DFT results

ωB97M-V//PBE0-D3(BJ) gives the gas-phase reaction RuOF2 → RuOF + F (remark: not checked against measurements; a ground state's spin is unsure) a ΔH_r(T = 298 K) of 403.5 kJ/mol.

r²SCAN-D4//ωB97X-D3(BJ) predicts that the gas-phase reaction HfCpCl3 + SiH3OH → Hf(OSiH3)CpCl2 + HCl (second reactant: a molecular model of a lone silanol, in its smallest model; surface modeled: silica) (remark: not checked against measurements) has a ΔH_r(T = 298 K) of -0.7 kJ/mol.

PBE0-D3(BJ) predicts that the gas-phase reaction CH3CH(CH3)NCHCHNC(CH2)CH3 → CH3CHNCHCHNC(CH2)CH3 + CH3 has a ΔH_r(T = 298 K) of 273.0 kJ/mol and an entropy of reaction at 298 K and 1 bar of 168 J/(mol K).

ωB97M-V//PBE0-D3(BJ) gives the gas-phase reaction WCp2H2 + HF → WCpH2F + CpH (remark: not checked against measurements) a 298 K reaction enthalpy of 120.8 kJ/mol, a Gibbs free energy change of the reaction at 298 K and 1 bar of 104 kJ/mol, a Gibbs free energy change of the reaction at 500 K and 1 bar of 92 kJ/mol and a Gibbs free energy change of the reaction at 700 K and 1 bar of 80 kJ/mol.

PW6B95-D3(BJ)//ωB97X-D3(BJ) predicts that the gas-phase abstraction Ir(MeCp)(cod) + CH3 → Ir(cyclo[C(CH2)CHCHCHCH])(cod) + CH4 (cod: 1,5-cyclooctadiene) (remark: the same calculation in ωB97M-V missed its lab check on transition metals' reaction enthalpies) has a ΔH_r(T = 298 K) of -63.5 kJ/mol.

CCSD(T)//PBE0-D3(BJ) predicts that the gas-phase reaction SiI3N(C(CH3)(NCH3))(CH3) → SiI3NHCH3 + CH3NCCH2 (remark: not checked against measurements) has a ΔH_r(T = 298 K) of 164.3 kJ/mol.

PW6B95-D3(BJ)//ωB97X-D3(BJ) predicts that the gas-phase ligand exchange Al(CH3CH(CH3)O)(CH3)2 + AlH3 → AlH(CH3CH(CH3)O)(CH3) + AlH2(CH3) (remark: not checked against measurements) has a ΔH_r(T = 298 K) of -0.5 kJ/mol.

PBE0-D3(BJ) predicts that the gas-phase reaction Al(CH3CH(CH3)O)(CH3)2 → Al(CH3)3 + CH3CHO (remark: not checked against measurements) has a ΔH_r(T = 298 K) of 179.9 kJ/mol and an entropy of reaction at 298 K and 1 bar of 181 J/(mol K).

PBE0-D3(BJ)//ωB97X-D3(BJ) gives the gas-phase silylation reaction MoF6 + SiH4 → Mo(SiH3)F5 + HF (remark: not checked against measurements) a ΔH_r(T = 298 K) of 75.4 kJ/mol.

ωB97M(2)//PBE0-D3(BJ) gives the gas-phase reaction Ta(NEtMe)5 + HF → TaF(NEtMe)4 + HNEtMe (remark: not checked against measurements) a 298 K reaction enthalpy of -110.1 kJ/mol.

ωB97M-V//ωB97X-D3(BJ) predicts that the gas-phase reaction Al(C2H5)3 + N2H4 → Al(NH2NH)(C2H5)2 + C2H6 has a ΔH_r(T = 298 K) of -113.0 kJ/mol, a Gibbs free energy of reaction at 100 °C and 1 bar of -105.9 kJ/mol, a Gibbs free energy of reaction at 200 °C and 1 bar of -104.7 kJ/mol, a Gibbs free energy of reaction at 300 °C and 1 bar of -103.7 kJ/mol and a Gibbs free energy of reaction at 400 °C and 1 bar of -102.7 kJ/mol.

ωB97M-V//PBE0-D3(BJ) predicts that the gas-phase reaction Al(CH3CH(CH2)CH3)Br2 → AlHBr2 + CH3C(CH2)CH3 (remark: this method missed its lab check) has a ΔH_r(T = 298 K) of 115.1 kJ/mol.